HSE run on tetragonal AlCu₂BSe₄ in I4̄, tetragonal, uniaxial strain ∥ [001]: +1.5% finished: length of lattice vector a = 5.435 angstrom, c = 10.55 angstrom, ρ = 5.123 g cm⁻³, average nearest-neighbor distance = 2.210 angstrom, smallest first-neighbour distance of aluminum = 2.405 angstrom, largest Al–ligand distance in the first coordination shell = 2.405 angstrom